We ran HSE06 on rhombohedral GeIBr in R3̄m, No. 166 and found that its m*_DOS,h (HSE06) is 3.61 m_0, its hole Fermi surface complexity factor (HSE06) is 2.1, its smallest eigenvalue of the HSE06 hole effective mass tensor is 1.38 m_0, its maximum effective mass of holes over all directions with the HSE06 hybrid functional is 3.05 m_0, its smallest HSE06 direct gap between the top two valence bands near the band edge is 0.18 eV and its assured valence-band Fermi surface complexity factor Nv*K* from HSE06 is 2.1.
We ran HSE06 with spin-orbit coupling where it matters, at 300 K on Ba2P2Se6 in P21/c and found that its m*_DOS,h (HSE06) is 3.47 m_0 and its electron density-of-states effective mass (HSE06) is 2.49 m_0.
When orthorhombic GaCuSeS in I2₁2₁2₁, No. 24 is calculated with HSE06 with spin-orbit coupling where it matters, at 300 K, the m*_DOS,h (HSE06) is 0.78 m_0.
When tetragonal Zn₄RbP₃ in P4/mmm, No. 123 is calculated with HSE06 with spin-orbit coupling where it matters, at 300 K, the m*_DOS,h (HSE06) is 1.64 m_0.
When CaBe2P2 in P-3m1 is calculated with HSE06 with spin-orbit coupling where it matters, at 300 K, the m*_DOS,h (HSE06) is 0.44 m_0.
When trigonal Ca₃N₂ (tricalcium dinitride) in P3̄m1, No. 164 is calculated with HSE06, the m*_DOS,h (HSE06) is 10.03 m_0, the hole Fermi surface complexity factor (HSE06) is 7.2, the smallest eigenvalue of the HSE06 hole effective mass tensor is 2.43 m_0, the maximum effective mass of holes over all directions with the HSE06 hybrid functional is 3.46 m_0, the smallest HSE06 direct gap between the top two valence bands near the band edge is 0.04 eV and the assured valence-band Fermi surface complexity factor Nv*K* from HSE06 is 4.4.
We ran HSE06 with spin-orbit coupling where it matters, at 300 K on hexagonal AlInS₃ in P6₁, No. 169 and found that its m*_DOS,h (HSE06) is 7.04 m_0.
We ran HSE06 with spin-orbit coupling where it matters, at 300 K on pyrite-type SnN₂ and found that its m*_DOS,h (HSE06) is 1.54 m_0 and its electron density-of-states effective mass (HSE06) is 2.57 m_0.
When trigonal SnTl₂As₂S₆ in P3̄, No. 147 is calculated with HSE06 with spin-orbit coupling where it matters, at 300 K, the m*_DOS,h (HSE06) is 2.93 m_0 and the electron density-of-states effective mass (HSE06) is 0.37 m_0.
We ran HSE06 with spin-orbit coupling where it matters, at 300 K on defect chalcopyrite cadmium indium telluride (carriers: holes) and found that its m*_DOS,h (HSE06) is 0.37 m_0.
We ran HSE06 with spin-orbit coupling where it matters, at 300 K on BeHgGe2P4 in I-4 and found that its m*_DOS,h (HSE06) is 0.37 m_0.
We ran HSE06 with spin-orbit coupling where it matters, at 300 K on orthorhombic VZn₂N₃ in Cmc2₁, No. 36 and found that its m*_DOS,h (HSE06) is 1.81 m_0 and its electron density-of-states effective mass (HSE06) is 0.81 m_0.
When β-YPS is calculated with HSE06 with spin-orbit coupling where it matters, at 300 K, the m*_DOS,h (HSE06) is 4.28 m_0.
When monoclinic Al₂InAs₃ in Cc, No. 9 is calculated with HSE06 with spin-orbit coupling where it matters, at 300 K, the m*_DOS,h (HSE06) is 0.73 m_0.
When orthorhombic CaSrGe in Pnma, No. 62 is calculated with HSE06 with spin-orbit coupling where it matters, at 300 K, the m*_DOS,h (HSE06) is 1.27 m_0.
We ran HSE06 with spin-orbit coupling where it matters, at 300 K on cubic WSnCu₆S₈ in F4̄3m, No. 216 and found that its m*_DOS,h (HSE06) is 2.33 m_0.
When MgBeTe2 in I-42d is calculated with HSE06 with spin-orbit coupling where it matters, at 300 K, the m*_DOS,h (HSE06) is 0.68 m_0.
We ran HSE06 with spin-orbit coupling where it matters, at 300 K on thortveitite-type dimagnesium diphosphate and found that its m*_DOS,h (HSE06) is 2.96 m_0.
When CaCdO2 in P4/mmm is calculated with HSE06 with spin-orbit coupling where it matters, at 300 K, the m*_DOS,h (HSE06) is 2.59 m_0.
When orthorhombic Nb₂SrO₄ in Pbcm, No. 57 is calculated with HSE06 with spin-orbit coupling where it matters, at 300 K, the m*_DOS,h (HSE06) is 0.64 m_0.
When tetragonal BiGa₂P in I4̄2d, No. 122 (carriers: holes) is calculated with HSE06 with spin-orbit coupling where it matters, at 300 K, the m*_DOS,h (HSE06) is 0.24 m_0.
We ran HSE06 with spin-orbit coupling where it matters, at 300 K on monoclinic AlGa₃N₄ in Pm, No. 6 and found that its m*_DOS,h (HSE06) is 1.73 m_0.
We ran HSE06 with spin-orbit coupling where it matters, at 300 K on cubic Ca₂Nb₂O₇ (calcium pyroniobate) in Fd3̄m, No. 227 and found that its m*_DOS,h (HSE06) is 4.20 m_0.